Simulation summary

Compound & Symmetry & Case & Theory & Remark & Isotropic hf interaction constant a of ⁶⁹Ga [MHz] & ⁶⁹Ga anisotropic hyperfine parameter b (A∥ = a + 2b) [MHz] \\
\hline
GaN & - & Pd at the Ga position, charge +1, spin 1, about C3v symmetry, nucleus: Ga with 4 N at 1.93 to 1.94 Å, 3.24 Å from the atom with the most spin, mean of 6 alike & r²SCAN on HSE06 geometries & the isotropic part lacks core polarization; in a test radical the isotropic part was over 25% off the all-electron value & -14.8 & 1.28 \\
β-Ga2O3 & #12 & missing O atom neighboring a missing O atom, charge +1, spin 1/2, on the O site with 3 Ga at a mean 1.91 Å and the O site with 3 Ga at a mean 1.87 Å, about C1 symmetry, nucleus: Ga with 2 O at 1.90 to 1.92 Å and 1 Ga at 2.56 Å, with the most spin & PBEsol on HSE06 geometries & this charge is never the stable one; the isotropic part lacks core polarization & 375 & 58.9 \\
GaAs & - & Si at the As position neighboring a missing As atom, charge -1, spin 1/2, about C1 symmetry, nucleus: Ga with 4 As at 2.45 to 2.46 Å, 4.13 Å from the atom with the most spin & PBEsol on HSE06 geometries & this charge is never the stable one; the isotropic part lacks core polarization & 159 & 5.21 \\